Computed values

| compound | symmetry | system | theory | remark | work function [eV] |
|---|---|---|---|---|---|
| hexagonal WSiC2(11-20) | P63mc | film thickness 4.7 Å | DFT-PBE | - | 4.65 |
| hexagonal MoP(11-20) | P-6m2 | film thickness 4.9 Å | DFT-PBE | - | 4.74 |
| monoclinic AgCu2Sn(010) | P21/m | film thickness 9.0 Å | DFT-PBE | - | 4.48 |
| hexagonal LiPt(11-20) | P-6m2 | film thickness 8.3 Å | DFT-PBE | - | 3.84 |
| Mg5Ge | R32 | (10-10) surface, 7.8 Å film | DFT-PBEsol | - | 3.59 |
| orthorhombic Sc2AlN3(001) | Immm | film thickness 4.6 Å | DFT (LDA) | - | 3.56 |
| B1 YAs(001) | - | film thickness 17.2 Å | DFT-PBEsol | doubtful | 4.11 |
| monoclinic Ta2NbC3(100) | C2/m | film thickness 6.7 Å | DFT-PBEsol | - | 3.50 |